sodium chromium oxide Na<sub>3</sub>CrO<sub>4</sub>, film with its surfaces parallel to the (100) planes, film thickness ~10 Å, plane indexed on the ordered lattice, S replacing the outermost O atoms / DFT-HSE06 / IP 5.75 eV
O<sub>7</sub>SeTe<sub>2</sub>, bismuth-for-tellurium substitution in a sheet, 1 out of 8 / DFT-PBEsol (remark: doubtful) / IP 7.55 eV
barium beryllium nitride BaBe<sub>2</sub>N<sub>2</sub> (space group I4/mcm, No. 140), (101) surface plane, film thickness 4.7 Å / DFT-PBEsol / IP 2.86 eV
mercuric bromide (space group P-3m1, No. 164), 2D form, 1-layer slab / DFT (LDA) / IP 7.13 eV
lithium thallium gallium fluoride LiTl<sub>2</sub>GaF<sub>6</sub> (space group P-3m1, No. 164), (11-20) surface plane, film thickness 5.9 Å / DFT (LDA) / IP 7.43 eV
(110)-oriented silicon surface (space group P2<sub>1</sub>/m, No. 11), H-capped slab of thickness 9.7 Å / HISS / IP 5.33 eV
LiC2HO2 (space group P-1), (010) surface, 14.1 Å film / DFT-PBEsol / IP 6.29 eV
(010)-oriented AlAs<sub>2</sub>Ga<sub>3</sub>Sb<sub>2</sub> surface (space group Cm, No. 8), film thickness 10.5 Å / DFT-HSE06 / IP 5.15 eV
MgZnSe2 (space group Pmn21), (100) surface, 8.2 Å film / DFT-r2SCAN / IP 6.26 eV
Ca2NBr (space group R-3m), (11-20) surface, 7.3 Å film / DFT (LDA) / IP 3.42 eV
ordered InSe<sub>0.75</sub>S<sub>0.25</sub>, neutral indium vacancy (site 8 of 8) in a sheet, periodic cell with 32 atoms / HSE03 (remark: doubtful) / IP 6.01 eV
(11-20)-oriented ordered ZnS<sub>0.25</sub>Se<sub>0.75</sub> surface (space group P3m1, No. 156), film thickness 9.8 Å / r²SCAN+D3(BJ)-ATM / IP 6.09 eV
(001)-oriented Li<sub>4</sub>O<sub>5</sub>Se surface (space group C2/c, No. 15), film thickness 15.5 Å / HSE12s / IP 6.98 eV
(11-20)-oriented AsI<sub>6</sub>Li<sub>2</sub>Tl surface (space group R-3, No. 148), film thickness 10.8 Å / MS2 / IP 6.25 eV
(110)-oriented rock-salt lead telluride surface (space group Fm-3m, No. 225), film thickness 6.8 Å / DFT-r2SCAN / IP 4.53 eV [experiment: PbTe (Fm-3m): ionisation energy = 4.9 eV (photoemission threshold)]
SrBe2N2 (space group I4/mcm), (100) surface, 11.2 Å film / DFT-HSE06 / IP 5.29 eV
MgH2OCl2 (space group Pnma), (001) surface, 11.3 Å film / PBEsol+D3(BJ) / IP 5.12 eV
(101)-oriented Br<sub>4</sub>Cs<sub>2</sub>I<sub>2</sub>Sn surface (space group I4/mmm, No. 139), film thickness 12.8 Å / HSE12 / IP 6.85 eV
(100)-oriented ordered In<sub>0.2</sub>Ga<sub>0.8</sub>As surface (space group I-4m2, No. 119), film thickness 8.1 Å / HISS+SOC / IP 5.53 eV
cesium actinium fluoride CsAc<sub>2</sub>F<sub>7</sub> (space group Cmmm, No. 65), (100) surface plane, film thickness 15.5 Å / DFT-r2SCAN / IP 7.84 eV
radium palladium oxide Ra<sub>2</sub>PdO<sub>3</sub> (space group Immm, No. 71), (001) surface plane, film thickness 20.2 Å / rMS-RPBEl / IP 1.77 eV
AtLaO (space group P4/nmm, No. 129), 2D form, number of layers: 2 / mTASK / IP 6.26 eV
sanguite (potassium copper trichloride) (space group P2<sub>1</sub>/c, No. 14), (010) surface plane, film thickness 13.7 Å / DFT-r2SCAN (remark: not the ground state) / IP 5.94 eV
ordered PtSe<sub>1.5</sub>Te<sub>0.5</sub> (space group C2/m, No. 12), 2D form, number of layers: 3 / r²SCAN+rVV10 / IP 4.82 eV